Calculated properties

tantalum disilicide (#151), Ga_Ta, 1/9 substitution by r²SCAN (remark: doubtful: the average over energy may be far from the value at the Fermi level itself, and can even change the other way) -> density of states within about 0.4 eV of the Fermi level 0.276 states/eV per atom
PdTi6Sb (#200) by PET-OMat-S (machine-learned potential) -> volume 16.9 Å³ per atom
(110)-oriented Hf4CN surface (#109), film thickness 5.3 Å by vdW-DF2 -> calculated band gap 0.00 eV
Sc8As3PSe4 (#166), S_Se (site 1 of 2), 1/8 substitution by r²SCAN -> substitution energy -0.33 eV
Pd6SnSb2 (P-62m) by PET-OMat-S (machine-learned potential) -> bulk modulus 129 GPa
(101)-oriented silver tetrabromomercurate surface (#121), film thickness 10.7 Å by HISS -> electron affinity 4.64 eV
wurtz-stannite SnCdAg2S4, Nb_Sn, 1/4 substitution by revM06 (remark: doubtful) -> calculated widest gap near the Fermi level 2.126 eV
Ir2Sc3Mg (#123), Ca_Mg, 1/4 substitution by EV93 -> density of states within about 0.4 eV of the Fermi level 0.618 states/eV per atom
CsCaSbCl6 (P312), (11-20) surface, 14.0 Å film by PBEsol+D3(BJ) -> calculated smallest direct gap 3.312 eV
YSc4GaN6 (P2/m) by r²SCAN -> lattice constant a 5.564 Å, lattice constant b 3.207 Å, lattice constant c 7.893 Å
Nb3Ti3C2N4 (#6) by BEEF-vdW -> density of states within about 0.4 eV of the Fermi level 0.403 states/eV per atom
(110)-oriented RhMnHf2 surface (#123), film thickness 6.7 Å by HSE06 -> net moment 0.53 μB per atom
Hf2Sc7 (#162) by WC -> density of states within about 0.4 eV of the Fermi level 1.628 states/eV per atom
YPt2Ge2 (Cmme) by GGA-PBEsol -> lattice constant a 5.892 Å, lattice constant b 5.921 Å, lattice constant c 10.37 Å
Cu3Zn (P63/mmc), Al substituting for Zn, 1 in 6 by BEEF-vdW (remark: doubtful) -> density of states within about 0.4 eV of the Fermi level 0.263 states/eV per atom
CaBiO3 (R3), Na substituting for Ca (site 2 of 2), 12.5% Na by SCAN+rVV10 -> net spin moment of the cell 0.999 μB, largest spin moment on one atom 0.061 μB
Mo2TiHfN2 (#74) by r²SCAN -> transverse speed of sound in a polycrystal 3.850 km/s, elastic Debye temperature 549.0 K
Ru2TaTi (#65), Fe_Ru (site 1 of 2), 1/12 substitution by r²SCAN -> substitution energy 0.51 eV
MgFeIr2 (Fm-3m) by r²SCAN -> density of states within about 0.2 eV of the Fermi level 0.371 states/eV per atom, mean Fermi velocity 5.723 10⁵ m/s, spin polarisation near the Fermi level 47.76 %, shear modulus (Hill average) 107.4 GPa, Young's modulus (Hill average) 275.3 GPa, elastic constant C11 311.9 GPa
Cu2FeGeSe4 (Fmm2), Bi substituting for Ge, 1 in 4 by HSE06 -> net spin moment of the cell 0.004 μB, largest spin moment on one atom 3.455 μB
Al3CuNi4 (#123) by r²SCAN+rVV10 -> density of states within about 0.4 eV of the Fermi level 0.462 states/eV per atom
Sc2Y2La, thin (101)-oriented layer, thickness: approx. 12 Å, indexing: ordered cell, substitution: Hf for outermost Sc by BEEF-vdW -> density of states within about 0.2 eV of the Fermi level 1.670 states/eV per atom
MoTiSiC3 (#156), Mo_Ti^{×} (site 1 of 2), 48-site supercell by GGA-PBEsol -> density of states within about 0.4 eV of the Fermi level 0.336 states/eV per atom
(101)-oriented AlRh2Sc3 surface (#123), film thickness 12.3 Å by HISS+SOC -> calculated band gap 0.00 eV
DyNi2P2 (I4/mmm) by OFR2 -> density of states within about 0.2 eV of the Fermi level 0.794 states/eV per atom, spin polarisation near the Fermi level -50.99 %, largest spin moment on one atom 4.534 μB
MoTiSi2C4 (#156), C_Si^{×} (site 2 of 2), 32-site supercell by vdW-DF3-opt1 -> density of states within about 0.4 eV of the Fermi level 0.371 states/eV per atom
wolframite-type indium tantalate, Ir_Ta, 1/4 substitution by HSE06 (remark: doubtful: it includes the strain energy of another functional's geometry) -> substitution energy 9.22 eV
GeSi5 (#21), H_i^{×}, in the silicon-rich limit, using a cell of 48 atoms by GGA-PBEsol (remark: doubtful: it relaxed to a cell whose proportions differ from the given one's by over 8%) -> defect formation energy 1.37 eV
Pd6LaTe2 (#8) by HISS -> density of states within about 0.4 eV of the Fermi level 0.365 states/eV per atom
MnTiVS4 (Cm) by PET-OMat-S (machine-learned potential) (remark: without LO-TO splitting) -> top optical phonon 410 cm⁻¹
(11-20)-oriented VCaB4 surface (#191), film thickness 7.6 Å by HSE06 (remark: doubtful: it includes the strain energy of another functional's geometry) -> surface energy 2.08 J/m²
GaAlNAs (Pmn21) by r²SCAN+D4 -> density of states within about 0.2 eV of the Fermi level 0.049 states/eV per atom